First-principles data

Task: estimate the ωB97M-V/SMD//B3LYP-D4 with no outer waters result for CoF3(H2O)2⁻ (aq) (trigonal bipyramidal, quartet).
Answer: lowest Wiberg index of any cobalt–fluorine bond 0.24, highest Wiberg bond index (WBI) between Co and F 0.25, minimum Co–water Wiberg bond order 0.10 and maximum Co–OH₂ Wiberg bond index 0.14